How well do first-principles methods describe ScB2C2 (Pbam)?

### Density
| source | value | notes |
|---|---|---|
| r²SCAN | 3.26 g/cm³ | calculated |
| GGA-PBE | 3.25 g/cm³ | calculated |
| measured | 3.35 g/cm³ | from unit cell |